DFT results

Formula, Case, Theory, Remark, Electric quadrupole coupling constant C_Q of the O-17 nucleus [MHz]
amorphous-phase InGaZnO4, "O atom (bonded to 2 In, 1 Ga and 1 Zn; 2.82 Å from the defect) at interstitial H (charge -1; as a hydroxyl; nearest metals Ga at 2.3 Å, In at 2.8 Å, In at 2.9 Å, In at 3.2 Å and In at 3.3 Å)", HSE06 on r2SCAN geometries, "such values missed their lab check; a learned potential made the glass; it may ionize in a larger cell; metals trap two of the electrons, and in HSE06 such forms are almost never as stable as charge +1", 2.48